According to MS0, Hf₃TiCN₃ (space group Pmmm, #47) has a DOS near EF (about ±0.2 eV) of 0.347 states/eV per atom. According to DFT-LDA, HfVI6 (space group C2/m) (+0.75% biaxial strain in the (0001) plane) has a maximum local spin moment of 2.686 Bohr magnetons. At the r2SCAN meta-GGA level, CdZn₅Se₆ (space group P3m1, #156) (on the lattice of MgZn5Se6) shows a lowest optical-branch frequency at the BZ center (negative for an imaginary mode) of 27.04 cm⁻¹, an average high-frequency dielectric constant of 6.333 and a polarization-averaged long-wavelength refractive index of 2.517. According to HISS, B₂Al₂N₃As (space group Cmm2, #35) has a lowest optical-branch frequency at the BZ center (negative for an imaginary mode) of -337.4 cm⁻¹.